Calculated properties

tetragonal AgCuNiIn (P4/mmm) (2 + 2 superlattice) was studied in PBE, where its mean density of states in a window of roughly ±0.4 eV centred on EF equals 0.439 states/eV per atom.

TaTiCo4Al2 (P4/mmm) (2 + 2 superlattice) was studied in PET-OMat-S (machine-learned potential), where its formation energy equals -0.5 eV/atom.

Within SevenNet-l3i5 (machine-learned potential), Nb6InPt (P-4m2) (2 + 2 superlattice) is found to have a Hill-averaged shear modulus GH of 44.76 GPa, an E_Hill of 123.7 GPa, a Poisson's ratio (Hill) of 0.382, a vL (polycrystal) of 4.872 km/s, a shear sound speed (polycrystalline) of 2.130 km/s and a θD from elastic constants of 272.0 K.

Within PBE, SiGe (Pmma) (4 + 4 superlattice) is found to have a mean separation ⟨d⟩ between germanium and its 4 closest neighbors of 2.458 Å.

An ultrathin sheet of SnSSe (two layers, turned 180°, Se over Sn) was studied in PBE+D3(BJ) (remark: doubtful), where its ionization potential (IP) equals 6.3 eV.

Within HSE06@PBE, an ultrathin sheet of Bi2Te2S (two layers, turned 180°, Te over S) is found to have an electron affinity χ of 4.4 eV.

Within LDA, hexagonal CdAg (P-6m2) (3 + 3 superlattice) is found to have a mean density of states in a window of roughly ±0.4 eV centred on EF of 0.245 states/eV per atom.

Within LDA (VWN), a sheet of CoBr2 is found to have a total magnetic moment per atom of 1.0 μB/atom.

monoclinic GaAlS3 (Cc) was studied in PET-OMat-S (machine-learned potential), where its formation energy equals -0.9 eV/atom.

trigonal WMoS2Te2 (P3m1) was studied in PBE+D3(BJ), where its average electron effective mass equals 0.50 m₀.

Ni4GaGeAl2 (P4/mmm) (1 + 1 superlattice) was studied in MACE-MPA-0 (machine-learned potential) (remark: doubtful: it relaxed to a cell whose proportions differ from the given one's by over 8%), where its elastic constant C44 equals 74.83 GPa.

rhombohedral HfNbCN (R3m) was studied in RPBE, where its mean density of states in a window of roughly ±0.4 eV centred on EF equals 0.332 states/eV per atom.

monoclinic Cd2Pb2SSeTe2 (Pm) (1 + 1 superlattice) was studied in PBE, where its directionally averaged hole effective mass (harmonic mean) equals 0.178 m₀.

An ultrathin sheet of indium monoselenide (two layers, turned 180°, Se over a hollow) was studied in HSEsol, where its ionization potential (IP) equals 6.1 eV.

rhombohedral Mn6InGaC2 (R-3m) (2 + 2 superlattice) was studied in PET-OMat-S (machine-learned potential), where its formation energy equals -0.1 eV/atom.

Co6AgIr (P-3m1) (2 + 2 superlattice) was studied in PET-OMat-S (machine-learned potential), where its formation energy equals 0.2 eV/atom.